Computed values

Task: estimate the r2SCAN+U result for trigonal Cs1 F4 Mn1 (#143) (remark: the magnetic order is undecided).
Answer: largest atomic moment 3.27 μB, magnetisation 0.36 T and lead of parallel spins over the best other order 0.0 meV per magnetic atom
In experiments on Cs1 F4 Mn1 (phase not stated), the ordered moment is 4.04 μB (powder, for Mn, neutron diffraction).

Q: What does r2SCAN+rVV10 give for trigonal Br3 Mg2 Mn1 P1 (#156)?
A: The largest atomic moment is 3.71 μB, the magnetisation is 0.00 T and the lead of parallel spins over the best other order is -423 meV per magnetic atom.

Task: estimate the r²SCAN result for rhombohedral Cr2 Fe1 O6 Ti1 (#146).
Answer: largest atomic moment 3.49 μB, magnetisation 0.47 T and lead of parallel spins over the best other order -46 meV per magnetic atom

Q: What does HSE06 give for tetragonal Cu3 K1 O4 (#123)?
A: The largest atomic moment is 0.69 μB and the magnetisation is 0.00 T.